Computed values

* initially clean β-Si3N4(10-10) surface with 2 N replaced by 3 O at each of 1.5 sites per nm², in-plane supercell area: 1.32 nm2: RPBE//r²SCAN+rVV10 (remark: a rebuilt layer, which a real surface needn't reach) change in vacuum level on surface modification, aligned to the potential in the slab interior -0.34 eV
* elementary step MoNF* + H* → MoN* + HF* on β-Mo2N(001) with mixed Mo/N termination: harmonic transition-state theory on r²SCAN+rVV10//rev-vdW-DF2 (remark: the same calculation in rev-vdW-DF2 missed its lab check on barriers; the saddle is only one stage's, and another may be higher; DFT didn't follow the whole path) log10 of the forward reaction rate per site in s⁻¹ at unit coverages and 200 °C -12.2, log10 of the forward reaction rate per site in s⁻¹ at unit coverages and 300 °C -7.7, log10 of the forward reaction rate per site in s⁻¹ at unit coverages and 400 °C -4.5, log10 of the reverse rate constant in s⁻¹ at 300 °C, per site at unit coverages 12.4
* hydrogen-terminated GaN(0001) surface, reaction SiH2(g) + H* → SiH3* (insertion in a surface bond) at a surface Ga atom, θ_H = 0.75 ML, cell area 1.05 nm²: RPBE//r²SCAN+rVV10 (remark: not checked against measurements) activation energy with respect to the adsorbed reactant 0.49 eV, reverse barrier height Eb,rev 1.51 eV
* In-Ga-Zn oxide (amorphous, 3:1:2 metal atomic ratio), O atom (neighbours Zn at 1.96 Å (which has 4 O), Zn at 1.97 Å (4 O), Zn at 1.98 Å (4 O), Zn at 2.01 Å (4 O)), quenched configuration 3, free of defects, after an energy-lowering rearrangement, broadening width 1 eV, measured ZnO peak used as the energy calibration standard: LAK with a full core hole on r²SCAN geometries (remark: not checked against measurements; a learned potential made the glass) O K-edge XANES peak height (absolute cross section, peak 1 of 2) 1.25 Mb, σ_abs at O K-edge peak 2 of 2 0.53 Mb
* the reaction CH3N(CH2)CH3* → CH3N(CH)CH3* + H* on Ru(0001): r²SCAN+rVV10//rev-vdW-DF2 (remark: not checked against measurements) ΔE of reaction with adsorbates at infinite separation -0.26 eV
* the Σ43 (556)[1-10] symmetric tilt grain boundary in bcc Ta: DFT-PBEsol (remark: not checked against measurements; a lower structure may exist; may depend on the cell's size) work of separation (W_sep) 4.67 J m⁻²
* free-standing slab model of the (010) surface of polar orthorhombic Pmn2_1 HfO2 containing 4 cation layers, 3.4 x 5.1 x 3.8 Å reference cell for hkl, uncovered surfaces: HSE06 on r²SCAN+rVV10 geometries (remark: this method missed its lab check; the k-mesh can miss a band edge) E_vac − E_VBM(bulk) averaged over both surfaces 9.19 eV
* anatase TiO2:La,Mo (2 La and 1 Mo at Ti sites, 8-formula-unit cell), lowest-energy configuration found, zero stress, space group P1, axes of the ideal anatase cell with a ≤ b: DFT (LDA) (remark: the same calculation in r2SCAN+rVV10 missed its lab check; the anatase cell is probably only metastable; the anatase cell is partly reconstructed) soft phonon frequency for polarization along a 214 1/cm, ω_soft (E ∥ b) 255 1/cm, c-axis soft-mode frequency 129 1/cm, a-axis soft-mode contribution normalized to the a-axis ionic dielectric constant 0.13, soft-mode share of the b-axis lattice permittivity 0.16, fraction of the c-axis ionic permittivity due to the soft mode 0.14
* beta-silicon carbide, Fe substituting for C (Fe_{C}), +1 charge state, spin 1/2, Fe relaxed to an interstitial-like position next to its vacated site: DFT (r2SCAN) off-centre shift of iron relative to the lattice site 1.15 Å
* elementary step MoOCl4* → MoCl4* + O* on Si-terminated MoSi2(10-11) (hexagonal phase): harmonic transition-state theory on optB88-vdW//rev-vdW-DF2 (remark: the same calculation in rev-vdW-DF2 missed its lab check on barriers; the surface itself rearranges; it probably has a faster way to split; only an estimate, as no saddle converged; further bonds break past the saddle) log10 of the reverse rate constant in s⁻¹ at 300 °C, per site at unit coverages 7.1
* NiAsSe (P213), r2SCAN structure: hybrid DFT (HSE06) ρ₀λ figure of merit in the constant-mean-free-path approximation 16.7 ×10⁻¹⁶ Ω m²
* SiOC(CH3)(CHC(CH3)(O)) adsorbed on Ni/Si-terminated NiSi(111): rev-vdW-DF2 (remark: the surface itself rearranges) q_Bader(ads) -1.35 e, ΔWF on adsorption, 1.16 nm² per adsorbate -0.31 eV, highest harmonic wavenumber of the adsorbate 3081 1/cm
* gas-phase reaction Ti(GeH3)Cl3 → TiCl3 + GeH3: a collision-limit estimate on ωB97M-V//PBE0-D3(BJ) (remark: not checked against measurements; unsure, as CCSD(T) disagrees) log10 of the upper-bound first-order rate constant (s⁻¹) in the high-pressure limit at 200 °C 2.7, log10 of the upper-bound first-order rate constant (s⁻¹) in the high-pressure limit at 300 °C 5.4, log10 of the upper-bound first-order rate constant (s⁻¹) in the high-pressure limit at 400 °C 7.2
* [Ga(NH3)5(H2O)]³⁺ + NH3 ⇌ [Ga(NH3)6]³⁺ + H2O in water: ωB97M-V/SMD//B3LYP-D4 with 12 explicit outer waters (remark: this method missed its lab check; the method's mean absolute error on like measurements is 1.8 log units) log10 of the association constant at 25 °C 3.0, ΔG° of reaction at 25 °C -17.1 kJ mol⁻¹
* reaction CrCl4(g) + e⁻ → CrCl3⁻(g) + Cl(g): PBE0-D3(BJ)//ωB97X-D3(BJ) (remark: not checked against measurements) thermochemical threshold at 0 K -1.19 eV
* gaseous HfCpBr, name: bromo(cyclopentadienyl)hafnium: ωB97M-V//ωB97X-D3(BJ) (remark: not checked against measurements; a ground state's spin is unsure; spin-contaminated) vertical ionisation energy (VIE) 6.75 eV, adiabatic ionisation energy 6.53 eV, vertical electron affinity 0.62 eV, adiabatic electron affinity Eea 0.66 eV
* (100)-oriented TiO2/GeO2 superlattice in the rutile structure, 2 and 2 cation planes in turn, stress-free, space group Pmn21, the ideal rutile cell's axes: DFT (LDA) (remark: not checked against measurements; undoped rutile TiO2 comes out much too soft) average a-axis polar displacement of titanium atoms 0.000 Å, average polar displacement of Ti along b 0.032 Å, site-averaged Ti polar displacement δc 0.000 Å, formal-charge ionic polarization 5.6 μC cm⁻²
* adlayer of atomic Si on Si-terminated IrSi(011) (axes b < a < c), periodic surface cell of 1.57 square nanometres: optB88-vdW//rev-vdW-DF2 (remark: not checked against measurements; at best metastable in rev-vdW-DF2) mean energy of formation per adsorbate from SiH4(g) and H2(g) at 15.3 per nm² -0.22 eV, mean energy of formation per adsorbate from SiH4(g) and H2(g) at 17.8 per nm² -0.03 eV
* silicon (001) (clean, 2x1 reconstruction), band of the wag of SiH2 bonded to C and Ge (mixed with the rock of CH3 bonded to Si; one mode per cell) at the reacting site after the step SiH3CH3(g) → SiH2CH3* + H* (at neighbouring atoms of two dimers in one row (bare Si and bare Ge)), slab model with a cell area of 2.4 nm²: rev-vdW-DF2 (remark: the product may have lower forms) band position (harmonic approximation) 645 1/cm
* MoF3Cl2 → MoF2Cl2 + F (gas phase): PBE0-D3(BJ)//ωB97X-D3(BJ) (remark: not checked against measurements) BDE at 0 K 3.59 eV
* gas-phase dissociative ionization e⁻ + InH2(OiPr) → InH(OiPr)⁺ + H + 2 e⁻: PBE0-D3(BJ)//ωB97X-D3(BJ) (remark: not checked against measurements) thermochemical threshold at 0 K 9.51 eV
* Ga2O3 in the amorphous phase, Ga atom (bonded to 4 O; 2.83 Å from the defect) at an O vacancy (charge +2; the missing O was bonded to 3 Ga; nearest metals Ga at 2.6 Å, Ga at 2.8 Å, Ga at 2.8 Å, Ga at 3.0 Å and Ga at 3.2 Å): HSE06 on r²SCAN geometries (remark: such values missed their lab check; a learned potential made the glass) ⁷¹Ga C_Q -18.3 MHz
* initially bare Si0.5Ge0.5(100), with buckled dimers (p(2×2)), after adsorbing 3.3 HCl per nm², removal of one surface atom as GeH(g), in-plane supercell area: 1.23 nm2: RPBE//r²SCAN+rVV10 (remark: not checked against measurements; an upper bound; one random arrangement of the alloy) ΔE_removal at the most favorable site found, with any ligands drawn from the surface 4.71 eV
* the aqueous conversion of [Zn(H2PO4)2(H2O)3] (trigonal bipyramidal, singlet, ligand bound by 2 phosphoryl O, protonated at phosphoryl O ×4) to [Zn(H2PO4)2(H2O)4] (octahedral, singlet, ligand bound by 2 phosphoryl O, protonated at phosphoryl O ×4), balanced by liquid water; ligand, in any protonation state: phosphate: r²SCAN-D4/SMD//B3LYP-D4 with no outer waters (remark: not checked against measurements) change in standard Gibbs free energy at 25 °C 2.0 kJ mol⁻¹
* OH⁻ attack on a GeCl2(OH)-OGeH3 cluster representing GeO2 with Ge–O bond rupture in aqueous medium, associative attack at 1 molar etchant, with 3 more water molecules included explicitly: r²SCAN-D4/SMD//B3LYP-D4 (remark: this method missed its lab check) Gibbs free energy of activation ΔG‡ at 25 °C for the greatest climb from the reactants or any previously reached minimum 40.2 kJ mol⁻¹, log10 of the pseudo-first-order Eyring rate constant per bond in s⁻¹ at 25 °C and 1 mol/L etchant 5.7
* the aqueous equilibrium [VO(O2)(H2O)4]⁺ ⇌ [VO(O2)(OH)(H2O)3] + H⁺, ligand, in any protonation state: peroxide: r²SCAN-D4/SMD//B3LYP-D4 with no outer waters and a literature proton hydration energy (remark: the same calculation in ωB97M-V/SMD missed its lab check; the method's mean absolute error on like measurements is 4.0 log units) dissociation constant (pKa, 25 °C) 0.8
* gaseous BI, name: boron monoiodide: binary-encounter-Bethe (BEB) theory on Hartree-Fock orbitals with an ωB97M-V threshold (remark: not checked against measurements) total electron impact ionisation cross-section at 10 eV 0.0971 Å², total electron impact ionisation cross-section at 12 eV 0.748 Å², total electron impact ionisation cross-section at 15 eV 2.17 Å², total electron impact ionisation cross-section at 20 eV 4.08 Å², total electron impact ionisation cross-section at 30 eV 6.16 Å², total electron impact ionisation cross-section at 50 eV 7.30 Å²
* perovskite-phase SrTiO3, (111)-oriented film, in-plane lattice parameters fixed to those of SrMoO3, space group Cc (No. 9): DFT-PBEsol (remark: not checked against measurements; functionals give different space groups) lowest Γ-point optical phonon frequency (20-atom cell, no LO-TO splitting) 34 1/cm, maximum zone-center optical frequency ω_max for the 20-atom cell excluding LO-TO splitting 804 1/cm
* P2 adsorbed on Al/Sc-terminated Al3Sc(111): rev-vdW-DF2 (remark: this method missed its lab check) formation energy referenced to gas-phase PH3 and H2 -1.99 eV
* the gas-phase dissociation SiMe2(NiPr2)⁻ → SiMe2 + NiPr2⁻: ωB97M-V//ωB97X-D3(BJ) (remark: not checked against measurements) dissociation energy at 0 K 2.94 eV
* Sc-doped wurtzite GaN with Sc on 8.33% of cation sites, (0001) thin film under 0% biaxial strain, one quasirandom Ga44Sc4N48 supercell: DFT (LDA) (remark: not checked against measurements) ε11^S (static, ⊥ c) 10.04, low-frequency dielectric constant for E ∥ c, clamped cell 11.29
* the aqueous cleavage of the Ga-Sb bond of GaCl2(H2O)-SbH2 (a cluster model of GaSb) by OH⁻, 3 further explicit waters, etchant at 1 mol/L, hydrolysis: B3LYP-D4/C-PCM (remark: this method missed its lab check; the metal has fewer neighbors than in many solids, so may react far more easily than its film; the metal may hold too few waters; ωB97M-V's barriers on metals are below measured ones) G(top) − G(bottom) at 25 °C for the two points that set the ωB97M-V barrier 173.1 kJ mol⁻¹